DFT results

| Formula | Space group | System | Theory | Remark | Result |
|---|---|---|---|---|---|
| Ca2TiSnO6 | Amm2 | - | DFT (PBE) | - | lowest zone-center optical phonon frequency (negative if imaginary) -35.53 cm⁻¹; average high-frequency dielectric constant 4.194 |
| hexagonal InGa2As3 | P63mc | - | r2SCAN meta-GGA | - | mean atomic volume 24.6 Å³ per atom |
| CuSnO2 | P4mm | - | PBE+D3(BJ) | - | theoretical density 5.794 g/cm³; ⟨d_NN⟩ 2.031 Å; lattice constant a 3.844 Å; lattice constant c 4.155 Å; mean distance between the copper site and the 4 closest atoms 1.954 Å |
| tetragonal Fe7Co4Pt3 | P4/mmm | constrained to the Fe7Co4Mn3 lattice | DFT (PBE) | - | electronic DOS in a window of about ±0.4 eV centered on the Fermi energy 0.943 states/eV per atom; spin polarization near the Fermi level -59.19 %; maximum local spin moment 2.893 Bohr magnetons |
| monoclinic ordered In0.75Al0.25Sb | Pm | - | DFT (PBE) | - | calculated band gap 0.00 eV |
| rhombohedral GeScSbTe4 | R3m | - | rev-vdW-DF2 | doubtful: the gap is so narrow that the bands may be inverted | effective mass of electrons 0.11 m_e |
| rhombohedral ordered Mg0.5Zn0.5O | R-3m | - | r2SCAN meta-GGA | - | lattice constant a 3.001 Å; lattice constant c 14.63 Å; theoretical density 5.315 g/cm³; ⟨d_NN⟩ 2.107 Å |
| Zn5S4Se | I-4m2 | +1.2% biaxial strain in the (001) plane | DFT (PBEsol) | - | direction-averaged hole mass m_h (harmonic mean) 0.334 m_e; strain energy 1.417 meV atom⁻¹; avg. in-plane stress (+ = tension) 1.048 GPa |
| rhombohedral In4NPSb2 | R3m | pressurized to 1 GPa | r2SCAN meta-GGA | - | mean atomic volume 27.0 Å³ per atom |
| Hf2TiSe6 | - | sheet, uniaxial strain of +2% in the sheet plane, transverse to the shortest primitive vector, no Poisson relaxation | DFT (PBE) | - | VBM depth below vacuum 5.25 eV |
| InGa2P2As | Cm | - | DFT (PBEsol) | - | formation enthalpy -0.30 eV/atom |
| rhombohedral Pb5C3Ge2 | R3m | - | PET-OMAD-S (machine-learned potential) | - | single-crystal elastic constant C44 12.77 GPa |